Calculated properties

Within r2SCAN+rVV10, amorphous Al58Hf42 oxide (remark: a learned potential made the glass; this method failed its lab check; its conductivities tend to be low) is found to have a harmonic (Allen-Feldman) thermal conductivity at 600 K of 1.18 W/m·K.
amorphous Ge18Se70Te12 was studied in r2SCAN+rVV10 (remark: a learned potential made the glass; this method failed its lab check; its conductivities tend to be low), where its harmonic (Allen-Feldman) thermal conductivity at 600 K equals 0.127 W/m·K.
Within r2SCAN+rVV10, amorphous Sn72Ga28 oxide (remark: a learned potential made the glass; this method failed its lab check; its conductivities tend to be low) is found to have a harmonic (Allen-Feldman) thermal conductivity at 600 K of 0.964 W/m·K.
Within r2SCAN+rVV10, SiBNH glass (atomic ratio Si:B:N:H = 11:39:27:23, density 2.801 g/cm³) (remark: a learned potential made the glass; the glass is under strong stress; this method failed its lab check; its conductivities tend to be low) is found to have a harmonic (Allen-Feldman) thermal conductivity at 600 K of 1.89 W/m·K.